Computed values

Task: estimate the AMSET without the carriers' screening of phonons (r2SCAN's bands fitted to HSE06's, with spin-orbit coupling) result for Au2 O4 Zn1 in No. 12 (temperature: 900, bands: hse06, carriers: electrons, doping: 19).
Answer: AMSET thermopower at n = 10¹⁹ cm⁻³ and T = 900 K -505 μV/K, maximum n-type power factor at 900 K (AMSET) 7.1 μW/(cm K²), n-type PF_max at 900 K (AMSET, best axis) 10.2 μW/(cm K²), ratio of the maximum n-type power factor along the best axis to the worst-axis power factor at the same carrier concentration (AMSET, 900 K) 2.6 and peak n-type ZT at 900 K with an assumed lattice thermal conductivity 0.53

Q: What does AMSET without the carriers' screening of phonons (r2SCAN's bands fitted to HSE06's, with spin-orbit coupling) give for Cs2 Se4 Zn3 in No. 72 (temperature: 900, bands: hse06, carriers: electrons, doping: 19)?
A: The AMSET thermopower at n = 10¹⁹ cm⁻³ and T = 900 K is -262 μV/K, the maximum n-type power factor at 900 K (AMSET) is 3.1 μW/(cm K²), the n-type PF_max at 900 K (AMSET, best axis) is 3.3 μW/(cm K²), the ratio of the maximum n-type power factor along the best axis to the worst-axis power factor at the same carrier concentration (AMSET, 900 K) is 1.1 and the peak n-type ZT at 900 K with an assumed lattice thermal conductivity is 0.23.